First-principles data

Ba4 Nb25 O40 (P2/m)
functional: r2SCAN meta-GGA
formation energy: -2.69 eV/atom

Ga1 O9 P3 (Cc)
functional: r2SCAN meta-GGA
electronic permittivity: 2.62
lowest optical vibration at Γ: 82 cm⁻¹
highest vibration at Γ, with the longitudinal shift: 1341 cm⁻¹
mean frequency of the polar vibrations: 319 cm⁻¹

Ba3 Cr1 Se5 (P63/mcm)
functional: r2SCAN meta-GGA
net magnetic moment: 0.00 μB/atom

S1 Se1 Si1 (P21/c)
functional: r²SCAN+D4
formation energy: -0.63 eV/atom